PBEsol gives InGaPSb (space group R3m) a C$_{44}$ of 26.71 GPa, a Hill-averaged Poisson ratio of 0.273, a H$_V$ (empirical estimate) of 4.715 GPa, a longitudinal sound velocity v$_l$ (polycrystalline) of 4.380 km s⁻¹, a transverse acoustic velocity v$_T$ in polycrystalline form of 2.450 km s⁻¹ and a Debye temperature from elastic constants of 270.9 K.
r2SCAN predicts that CuAlTi2O6 (space group R3) (remark: doubtful) has a static dielectric constant of 26.